DFT results

[r2SCAN on HSE06 geometries] monoclinic InGaZnO4 (space group P2/m), N(O)–N(O) pair, rows of ordered Ga and Zn, in charge state +2 with spin 1, on the O site coordinated by 2 Ga and 2 Zn (mean distance 1.99 Å) and the O site coordinated by 3 In and 1 Zn (mean distance 2.12 Å), near C1 point symmetry (remark: the ground state is unsure): net spin on all the Ga atoms = 0.06 electrons, net spin on all the In atoms = 0.04 electrons, net spin on all the N atoms = 1.61 electrons, net spin on all the O atoms = 0.18 electrons, net spin on all the Zn atoms = 0.10 electrons